Computed values

yttrium scandium selenide (Y₄ScSe₇) in Cm, monoclinic, point defect Sc(Y)⁰ (site 2 of 4), relative to the pure elements, supercell of 36 atoms; vdW-DF2 (remark: doubtful: it includes the strain energy of another functional's geometry); formation energy 0.24 eV